Computed values

* intermetallic TaCo2Al [Fm-3m, cubic], (001) in-plane biaxial strain of +1%, no out-of-plane cell relaxation: PBEsol+DMFT calculated Eg 0.0 eV
* Sn4Ge10SiC [P1, triclinic], (001) in-plane biaxial strain of -2.25%, no out-of-plane cell relaxation: DFT (r2SCAN) E_strain 13.61 meV atom⁻¹, average in-plane stress (σxx + σyy)/2 (tensile > 0) -4.162 GPa
* intermetallic Pt2Al [P63/mmc, hexagonal]: DFT (PBEsol) bulk modulus K 227 GPa
* NaAgGaBO4 [I-4, tetragonal]: hybrid DFT (HSE06) calculated Eg 3.1 eV
* ordered W0.5Mo0.5Se0.5Te1.5 [P3m1, trigonal]: HSE12s calculated Eg^dir 0.579 eV
* K3Ag3SbAs [R3m], at 1.5 GPa: r²SCAN+SOC mean atomic volume 28 Å³ per atom
* copper zinc silicide Cu2ZnSi2 [C2/m, monoclinic], (001)-plane biaxial strain: +2%: DFT (PBEsol) calculated Eg 0.0 eV
* ordered Hg0.75Zn0.25S0.5Te0.5 [P3m1, trigonal], (0001)-plane biaxial strain: +2.4%: DFT (PBEsol) mean atomic volume 29 Å³ per atom
* La2Cu2Cd [Immm]: PET-OMat-S (machine-learned potential) mean atomic volume 24 Å³ per atom
* tantalum tin carbide Ta3SnC [Cmcm, orthorhombic]: DFT (PBEsol) Debye temperature (elastic) 291.1 K
* CrB-type niobium monoboride [Cmcm, orthorhombic], (001)-plane biaxial strain: +2.25%: DFT-LDA electronic DOS in a window of about ±0.2 eV centered on the Fermi energy 0.271 states/eV per atom, average band velocity magnitude at EF 5.518 10⁵ m/s
* cobalt manganese sulfide CoMnS3 [P21/m, monoclinic]: DFT-LDA (remark: doubtful: it includes the strain energy of another functional's geometry) formation energy from the elements -0.8 eV per atom
* Au2Co2TeO6 [C2/m, monoclinic], (010)-plane biaxial strain: +1.5%: CHGNet 0.3.0 (machine-learned potential) E_strain 2.269 meV atom⁻¹, average in-plane stress (σxx + σyy)/2 (tensile > 0) 1.615 GPa
* titanium oxide Ti3O [R32, rhombohedral], lattice parameters set to Zr3O values: DFT (PBEsol) nearest-neighbor distance averaged over all atoms 2.192 Å, mean bond length between the Ti site and its 2 nearest neighbours 2.196 Å
* AlB6P7 [R3, rhombohedral]: hybrid DFT (HSE06) mean atomic volume 13 Å³ per atom
* ordered Ag4Al1.5Ga1.5 [Pm, monoclinic], Pm-type order, 29% pairs of dissimilar atoms: BLYP (remark: doubtful: it includes the strain energy of another functional's geometry) ΔE relative to the Pm ordered structure (67% unlike pairs) -4.915 meV atom⁻¹
* intermetallic YTiMoIr2 [I-4m2, tetragonal]: PET-OMAD-S (machine-learned potential) formation energy from the elements -0.5 eV per atom
* C49 hafnium digermanide, +3% axial strain in the [100] direction: DFT (r2SCAN) electronic DOS in a window of about ±0.2 eV centered on the Fermi energy 0.269 states/eV per atom, E_strain 7.763 meV atom⁻¹, uniaxial stress (+ tensile, − compressive) 4.810 GPa
* Mo3WTi2C6 [P-3m1]: DFT (r2SCAN) formation energy from the elements -0.3 eV per atom
* Ti9Cd3CN2 [P-3m1]: optPBE-vdW electronic DOS in a window of about ±0.4 eV centered on the Fermi energy 0.772 states/eV per atom
* Sr2Ti2Sb2OF2 [I4/mmm, tetragonal], (001)-plane biaxial strain: +2%: DFT (r2SCAN) mean atomic volume 20 Å³ per atom
* Cu2CrSiSe4 [I-42m, tetragonal]: PET-OMat-S (machine-learned potential) formation energy from the elements -0.3 eV per atom
* ordered Sc3As2Se0.5S0.5 [C2, monoclinic]: DFT (r2SCAN) unit-cell parameter a 6.668 Å, unit-cell parameter b 11.53 Å, lattice constant c 6.660 Å, mass density 4.684 g/cm^3, nearest-neighbor distance averaged over all atoms 2.690 Å, angle β between the conventional lattice vectors a and c 109.5 °
* RuO4 [C2/c]: r²SCAN+D3(BJ) (remark: doubtful) hole effective mass (harmonic mean over directions) 4.444 mₑ